Simulation summary

We ran r²SCAN+rVV10 on an Al atom (in CH3AlClO3; bonded to O and Cl, and to 3 O of the surface) of the adsorbed product of the step O-AlMeCl* + O3 → O-AlCl(OOOMe)* (earlier: AlMe2Cl monomer binds at O-H and loses Me as CH4) on hydroxylated α-Al2O3(0001), with 15.3 bridging OH per nm² (coverage 0.73 per nm²) (remark: the product may have lower forms) and found that its Al–O bond length is 1.87 Å, its Al–Cl bond length is 2.31 Å, its closest Al–O contact distance to the surface is 1.73 Å, its longest Al–O bond length to the surface is 1.94 Å and its height relative to the topmost heavy atom of the surface before adsorption is 0.9 Å.

We ran r²SCAN on Al on Sc's site in cubic Sc2O3 [Ia-3] (charge +1, C1 symmetry) and found that its shortest Al–O bond length at the defect is 1.821 Å and its total spin moment m_spin is 1 μ_B.